First-principles data

TaNbC2 (P4/mmm, No. 123); GGA-PBE; volume per atom 11.2 Å³ per atom
AgCuCl2 (R-3m, No. 166), at 16 gigapascals; PET-OMat-S (machine-learned potential); volume per atom 15.6 Å³ per atom
Co2PtNiSi4 (Pm); GFN1-xTB (tight binding) (remark: doubtful: it relaxed to a cell whose proportions differ from the given one's by over 8%); volume per atom 13.5 Å³ per atom
GaBAs2 (P3m1, No. 156); GGA-PBEsol; volume per atom 17.9 Å³ per atom
Cd2BiBr (P-6m2); PET-OMat-S (machine-learned potential); volume per atom 30.9 Å³ per atom
CoNi3Ge2Si2 (Pm, No. 6), biaxially strained by -0.8% in the (010) plane; PET-OMat-S (machine-learned potential); volume per atom 12.7 Å³ per atom
NiCu5 (C2/m, No. 12), biaxially strained by -2% in the (001) plane; EAM (force field); volume per atom 11.4 Å³ per atom
ScB5P6 (Amm2, No. 38); GFN1-xTB (tight binding); volume per atom 15.4 Å³ per atom